Task: estimate the r2SCAN+rVV10 result for MoO2F [Cmcm].
Answer: formation energy -2.26 eV per atom